{"formula": "wurtzite-structure Al0.67Sc0.33N with 12.5% cation-site occupancy by hafnium and 4.17% charge-compensating metal-site vacancies", "case": "zero pressure, one Al24Sc16Hf6N48 SQS", "xc": "DFT-LDA", "piezoelectrically stiffened longitudinal sound velocity along the c axis [km/s]": 7.02}
{"formula": "Ba–Pb pair (neutral atoms, isolated)", "case": "lowest state found, impact parameter b = 0, vs. E_cm", "xc": "scalar-relativistic CCSD(T)", "remark": "not checked against measurements; lacks spin-orbit coupling, which matters here", "classical turning point at 1 eV [Å]": 2.507, "classical turning point at 3 eV [Å]": 2.276, "classical turning point at 10 eV [Å]": 1.986, "classical turning point at 30 eV [Å]": 1.684, "classical turning point at 100 eV [Å]": 1.345}
{"formula": "HCOOH* on hexagonal La2O3(0001) hydroxylated to 10.0 OH per nm²", "case": "coverage 0.83 per nm², reacted: split into CHO2 (on La) and H (on O), 1 O-H bond opened", "xc": "rev-vdW-DF2//r2SCAN+rVV10", "remark": "not checked against measurements; one of several forms of this termination; the surface is metastable, as it has a lower form; other products may be lower", "reactive adsorption energy relative to the gas-phase molecule (negative = exothermic) [eV]": -1.68}
{"formula": "Na–Sb pair (neutral atoms, isolated)", "case": "classical trajectories on the repulsive branch of the lowest potential curve found, Sb impinging on stationary Na, laboratory impact energy", "xc": "scalar-relativistic r2SCAN", "remark": "not checked against measurements", "nuclear stopping cross section at 630 eV [eV Å²]": 611, "nuclear stopping cross section at 1889 eV [eV Å²]": 1110, "nuclear stopping cross section at 6296 eV [eV Å²]": 1810, "nuclear stopping cross section at 18889 eV [eV Å²]": 2560}
{"formula": "third transition state for In–As bond cleavage in InCl2(H2O)-AsH2 (InAs cluster model) by HBr in water", "case": "3 further explicit waters, etchant at 1 mol/L, its parts already together, a path on which the metal first binds the new group; at this point: In-As breaks", "xc": "B3LYP-D4/C-PCM", "interatomic distance r(In-As) for the bond to the departing group [Å]": 3.808, "imag. freq. (abs. value) [cm-1]": 65}
{"formula": "unimolecular decomposition of AsH2Br(g) to AsH2(g) and Br(g)", "xc": "B2GP-PLYP-D3(BJ)//ωB97X-D3(BJ)", "remark": "not checked against measurements", "bond dissociation energy at 0 K [eV]": 2.56}
{"formula": "monoclinic Mo3Al8", "sg": "C2/m, no. 12", "case": "Al-rich by 0.2 at.%, β = 101°", "xc": "PBEsol + transition-state theory with r2SCAN vibrations", "remark": "the same calculation in r2SCAN missed its lab check on diffusion in compounds; a lower path may exist", "activation energy for net-transport (not tracer) diffusion of Mo along the b axis at 300 °C [eV]": 3.96, "log10 of the mass-transport (non-tracer) diffusion coefficient of Mo along the b axis in cm²/s at 100 °C": -55.7, "log10 of the mass-transport (non-tracer) diffusion coefficient of Mo along the b axis in cm²/s at 300 °C": -37.0, "log10 of the mass-transport (non-tracer) diffusion coefficient of Mo along the b axis in cm²/s at 400 °C": -31.9}
{"formula": "AlCl3(ads) on clean Pt(111)", "case": "adsorbed without dissociation, 0.94/nm²", "xc": "rev-vdW-DF2", "remark": "the same calculation in r2SCAN+rVV10 missed its lab check; counts from the monomer, though the vapour can be largely dimers", "adsorption energy, defined as E(adsorbate/surface) − E(surface) − E(free adsorbate) [eV]": -1.79}
{"formula": "bare W(110)", "case": "reaction Hf(NMe2)4 → C8H23HfN4* + H* (by C-H scission; Hf(NMe2)4 = tetrakis(dimethylamido)hafnium) at a full inhibitor layer of acetic acid (bound by AcOH → C2H3O2* + ½ H2; 7.4 per nm²), 1.48 nm² cell", "xc": "optB88-vdW//r2SCAN+rVV10", "remark": "not checked against measurements; the inhibitors move aside, over an unknown barrier", "transition-state energy referenced to the reactants at infinite separation [eV]": 2.09, "activation energy from the adsorbed state [eV]": 2.86, "inhibitor-induced shift in transition-state energy (inhibited minus uninhibited surface, each at its best site) [eV]": 5.02, "reaction energy to the adsorbed products, relative to the separated reactants [eV]": 0.88}
{"formula": "aqueous conversion of [Ti(HCO3)(OH)3(H2O)2] (distorted octahedral, singlet, ligand bound by 1 O, protonated at O) to [Ti(CO3)(OH)2(H2O)2] (octahedral, singlet, ligand bound by 2 O)", "case": "balanced by liquid water; ligand, in any protonation state: carbonate", "xc": "r2SCAN-D4/SMD//B3LYP-D4 with no outer waters", "remark": "not checked against measurements", "standard Gibbs energy change at 25 °C [kJ/mol]": -3.3}
{"formula": "reaction MoOCl4(g) + 3 HCOOH(g) → Mo(s) + 3 CO2(g) + 4 HCl(g) + H2O(g)", "xc": "RPBE//rev-vdW-DF2", "remark": "this method missed its lab check, putting depositions too far uphill", "electronic energy change of the reaction, ΔE [eV]": 0.33, "ΔG_rxn (200 °C, each gas at 1 bar) [eV]": -2.46, "ΔG_rxn (300 °C, each gas at 1 bar) [eV]": -2.96, "ΔG_rxn (400 °C, each gas at 1 bar) [eV]": -3.46}
{"formula": "atomic F adsorbed on hydroxylated α-Al2O3(1-102), with 4.1 terminal OH and 4.1 bridging OH per nm²", "case": "surface coverage 0.82 /nm²", "xc": "rev-vdW-DF2//r2SCAN+rVV10", "remark": "not checked against measurements; a bond of the surface opens", "adsorption energy, defined as E(adsorbate/surface) − E(surface) − E(free adsorbate) [eV]": -3.42, "adsorption energy E_ads, with ½ E(F2) as the adsorbate reference [eV]": -2.25}
{"formula": "lone molybdenum atom on cobalt (0001) carrying 25% of a monolayer of nitrogen", "xc": "RPBE", "remark": "the same calculation in r2SCAN+rVV10 missed its lab check on metal adatoms; the added element's arrangement is assumed; one such structure, met by chance", "adsorption energy of the atom from vacuum, after it has incorporated into or reconstructed the surface [eV]": -5.243}
{"formula": "PH3(ads) on clean Ta(110)", "case": "coverage 0.81 per nm², reacted: split into P (on Ta) and 3 × H (on Ta), 3 P-H bonds opened", "xc": "vdW-DF2", "minimum P-Ta distance between adsorbate P and surface Ta [Å]": 2.50}
{"formula": "Ti-alloyed polar Pca2₁ ZrO2 with Ti on 3.12% of cation sites", "case": "zero pressure, one Zr31TiO64 SQS", "xc": "r2SCAN+rVV10", "average effective coordination number of Ti": 5.8, "average length of bonds to Ti [Å]": 2.013, "average effective coordination number of Zr": 6.7, "average length of bonds to Zr [Å]": 2.145, "average effective coordination number of O": 3.4, "average length of bonds to O [Å]": 2.139}
{"formula": "surface reaction Al(N(CH3)2)(ads) + H(ads) → Al(ads) + HN(CH3)2(ads) on RhAl(110) with Al/Rh termination", "xc": "harmonic transition-state theory on optB88-vdW//rev-vdW-DF2", "remark": "the same calculation in rev-vdW-DF2 missed its lab check on barriers; the saddle is only one stage's, and another may be higher; DFT didn't follow the whole path", "log10 of the forward rate coefficient in s⁻¹ per surface site at 200 °C, for unit coverages of the reactants": -0.3, "log10 of the forward rate coefficient in s⁻¹ per surface site at 300 °C, for unit coverages of the reactants": 1.9, "log10 of the forward rate coefficient in s⁻¹ per surface site at 400 °C, for unit coverages of the reactants": 3.5, "log10 of the backward rate constant in site⁻¹ s⁻¹ at 300 °C and unit coverages": 10.3}
{"formula": "B/P co-doped amorphous silica (3 B and 2 P per 14 Si, Si28B6P4O75 supercell)", "case": "reaction B-O + NH3 → B-NH2 + H-O of one molecule with one B-O bond, single representative site, bond length 1.35 Å, bond angle 149° at the leaving O, nearest neighbors 3 O for the attacked B and 1 B and 1 Si for the leaving O", "xc": "r2SCAN on r2SCAN+rVV10 geometries", "remark": "barely checked against measurements; the glass is a bond-switching model; probably about 0.2 eV too low, to judge by coupled cluster on molecules", "barrier height ΔE‡ relative to the infinitely separated molecule and glass [eV]": 1.23}
{"formula": "reduced-density amorphous InGaZnO4 (ρ = 5.24 g cm⁻³)", "case": "O atom (of a hydroxyl; neighbours Zn at 1.97 Å (which has 4 O), In at 2.12 Å (4 O), In at 2.49 Å (6 O); H at 0.975 Å; 0.97 Å from the defect) at interstitial H (charge +1; as a hydroxyl; nearest metals Zn at 2.4 Å, In at 2.6 Å, In at 2.9 Å, In at 3.1 Å and Ga at 3.2 Å)", "xc": "LAK ΔSCF on r2SCAN geometries", "remark": "a learned potential made the glass; without the cell's charged background, about 0.2 eV higher per unit of positive charge", "O 1s XPS binding energy shift vs. the mean over O atoms in the defect-free film [eV]": 2.06}
{"formula": "1L-Ga2Se3 (α-In2Se3 type)", "case": "ε_biaxial = +4%, optimised from a polar initial guess, 4-coordinated metal side down and 6-coordinated side up", "xc": "HSE06 on r2SCAN+rVV10 geometries", "remark": "not checked against measurements; another form is lower than the polar one", "theoretical band-gap energy [eV]": 1.52}
{"formula": "In-Ga-Zn oxide (amorphous, 4:2:3 metal atomic ratio)", "case": "In atom (bonded to 6 O; 3.86 Å from the defect) at interstitial H (charge -1; as a hydroxyl; nearest metals Zn at 2.3 Å, Ga at 2.5 Å, Zn at 2.6 Å, In at 2.8 Å and Zn at 2.9 Å)", "xc": "r2SCAN meta-GGA", "remark": "such values missed their lab check, which had only other elements; a learned potential made the glass; it may ionize in a larger cell; metals trap two of the electrons, and in HSE06 such forms are almost never as stable as charge +1; includes a lasting rearrangement of the glass", "nuclear quadrupole interaction constant C_Q(¹¹⁵In) [MHz]": -172, "η_Q": 0.63}
{"formula": "aqueous-phase Si–H bond breaking induced by the HF2⁻ ion in the Si native-oxide model cluster Si(OSiH3)2(SiH3)–H", "case": "3 additional explicit water molecules, 1 M etchant, associative mechanism", "xc": "ωB97M-V/C-PCM//B3LYP-D4", "remark": "this method missed its lab check", "G_rel of the reactant complex (RC) at 25 °C, with the infinitely separated reactants set to zero [kJ/mol]": 39.2, "Gibbs free energy of the first transition state (Si-O bond formation and H transfer) relative to the separated reactants at 25 °C [kJ/mol]": 82.1, "ΔG for forming the first intermediate, an adduct, from the separate reactants at 25 °C [kJ/mol]": 75.9, "Gibbs energy of the second transition state relative to the separated reactants (Si-F forms, Si-O breaks and H transfer, 25 °C) [kJ/mol]": 104.9, "G(INT2, adduct) − G(separated reactants) at 25 °C [kJ/mol]": 29.6, "Gibbs energy of the third transition state relative to the separated reactants (Si-H breaks and H transfer, 25 °C) [kJ/mol]": 62.9}
{"formula": "Kr–Tl pair (neutral atoms, isolated)", "case": "lowest-energy spin-unrestricted solution found", "xc": "scalar-relativistic ωB97M-V", "remark": "unlike r2SCAN's", "N↑ − N↓ at 0.7 Å separation": 1}
{"formula": "Si2H6 adsorbed on hydroxylated monoclinic HfO2(-111), with 2.3 terminal OH and 2.3 bridging OH per nm²", "case": "coverage 0.76 per nm², intact", "xc": "ωB97M-V//r2SCAN+rVV10", "remark": "not checked against measurements", "adsorption energy, defined as E(adsorbate/surface) − E(surface) − E(free adsorbate) [eV]": -0.70}
{"formula": "cyclo[CH2CH2CHCHCH] adsorbed on Mo/Si-terminated tetragonal MoSi2(110)", "xc": "r2SCAN+rVV10//rev-vdW-DF2", "remark": "the same calculation in rev-vdW-DF2 missed its lab check", "E_f (vs. CH4(g), H2(g)) [eV]": 4.59}
{"formula": "amorphous SiO2 surface bearing 4.1 OH groups per nm²", "case": "reaction O-H* + Zr(NMe2)4 → O-Zr(NMe2)3* + HNMe2 (with further changes of bonds; Zr(NMe2)4 = tetrakis(dimethylamido)zirconium), 10 Pa gas pressure, 1.45 nm² cell", "xc": "transition-state theory on r2SCAN+rVV10", "remark": "not checked against measurements; an upper limit; one patch of a glass that a learned potential made; other bonds change too; the slab has a lower form", "Arrhenius-form activation energy for release of the gaseous product from the surface at 250 °C [eV]": 1.12, "log10 of the prefactor of desorption of the gaseous product in s⁻¹ at 250 °C": 17.4, "log10 of the desorption rate constant of the gaseous product in s⁻¹ at 250 °C": 6.6}
{"formula": "Y–Hf pair (neutral atoms, isolated)", "case": "lowest state found, impact parameter b = 0, vs. E_cm", "xc": "scalar-relativistic Hartree-Fock", "remark": "not checked against measurements; lacks spin-orbit coupling, which matters here", "classical turning point at 1 eV [Å]": 2.309, "classical turning point at 3 eV [Å]": 2.082, "classical turning point at 10 eV [Å]": 1.770, "classical turning point at 30 eV [Å]": 1.491, "classical turning point at 100 eV [Å]": 1.191}
{"formula": "cubic Cu", "sg": "Fm-3m, no. 225", "case": "pair of substitutional molybdenum (replacing copper) and interstitial boron atoms, cell with 108 lattice sites, defect–defect distance 4.11 Å, 1 bridging host atom, B 6-fold coordinated to Cu", "xc": "r2SCAN meta-GGA", "nearest B–Cu separation [Å]": 1.92}
{"formula": "H-covered Si(001)-2×1, with its top layer of Ge", "case": "reaction H* + H* → H2(g) (recombinative desorption) with one atom from each of two neighbouring top atoms that aren't dimerised (GeH-H and GeH-H), 2.36 nm² surface cell", "xc": "transition-state theory on r2SCAN+rVV10", "remark": "this method missed its lab check on barriers; a lower path may exist", "log10 k (k in s⁻¹) at 400 °C": -2.4, "log10 k (k in s⁻¹) at 600 °C": 1.5, "log10 k (k in s⁻¹) at 800 °C": 3.9, "log10 k (k in s⁻¹) at 1000 °C": 5.5}
{"formula": "2H-MoS2", "case": "substitutional Si on the Mo site, dopant-favourable growth limit, (Δμ_Si, Δμ_Mo) = (-0.26, -0.98) eV with respect to the elements", "xc": "r2SCAN+rVV10 with HSE06 band edges", "remark": "the defect may not keep this charge in a larger cell; not checked against measurements", "formation energy E_f of the defect with charge +1 for a Fermi level at the top of the valence band [eV]": 3.81}
{"formula": "otherwise H-covered diamond(001)-2×1", "case": "reaction CH3* → CH2* + H* (decomposition of an adsorbed fragment; the group's H moves to a surface C atom that is bonded to its site) at the two atoms of one dimer (C-CH3 and bare C), 1.01 nm² surface cell", "xc": "r2SCAN+rVV10", "remark": "this method missed its lab check on barriers", "forward activation energy [eV]": 1.60, "reverse barrier [eV]": 1.87}
{"formula": "Ge–Ge bond scission by HF2⁻ in water for the germanium model cluster Ge(GeH3)2(OH)–GeH3", "case": "3 more waters included explicitly, 1 mol dm⁻³ etchant, proceeds directly with no adduct", "xc": "ωB97M-V/SMD//B3LYP-D4", "remark": "this method missed its lab check; the change with temperature is unreliable; ωB97M-V's barriers for Ge and SiGe are far above those from measured etch rates", "Gibbs energy of activation at 80 °C taken as the largest increase from the reactants or any preceding minimum [kJ/mol]": 145.7, "log₁₀(k_TST/s⁻¹) per bond (80 °C, [etchant] = 1 M)": -8.7}
{"formula": "otherwise H-covered Si(001)-2×1", "case": "reaction B2H6(g) → BH3* + BH3(g) (dissociative adsorption; one BH3 stays on the Si atom) at the two atoms of one dimer (bare Si and bare Sb), 2.36 nm² cell", "xc": "HSE06-D3(BJ)//r2SCAN+rVV10", "remark": "r2SCAN+rVV10 missed its lab check on barriers; no saddle was found; other bonds change too; the surface rearranged as it relaxed", "activation energy from the start of the reaction path [eV]": 1.51, "overall reaction barrier, maximum energy rise from any state to a subsequent state, including product desorption [eV]": 1.51}